Computed values

| crystal | system | method | remark | lowest harmonic frequency in the band [cm⁻¹] | upper end of the band's harmonic frequency range [cm⁻¹] | ν̃_harm (E ⊥ surface) [cm⁻¹] | harmonic IR band position for light polarized parallel to the surface [cm⁻¹] |
|---|---|---|---|---|---|---|---|
| otherwise H-passivated (110) surface of Si | band of the Si-H stretch of SiH2 bonded to Ge and Si (2 modes per cell) at the reacting site after the step Si2H6(g) → Si2H5* + H* (at two bonded surface atoms (bare Ge and bare Ge)), simulation cell of 1.3 nm² | r2SCAN+rVV10 | the product may have lower forms | 2163 | 2185 | 2168 | 2176 |
| a-SiO2 (4.1 OH/nm²) | band of the Si-O stretch of OH bonded to Si (mixed with the motion of the slab's own bonds; 4 modes per cell) at the reacting site before the step O-H* + SiMe3(NMe2) → O-SiMe2(NMe2)* + CH4, simulation cell of 1.5 nm² | r2SCAN+rVV10 | such values missed their lab check in r2SCAN+rVV10; one small patch, and a learned potential made the glass | 917 | 998 | 992 | 952 |